Calculated properties

TbRu3B2 in #191, point defect O_B, 8.33% O substitution
functional: r2SCAN
density of states within about 0.4 eV of the Fermi level: 0.729 states/eV per atom
spin polarisation near the Fermi level: -10.83 %
net spin moment of the cell: 34.37 μB
largest spin moment on one atom: 5.905 μB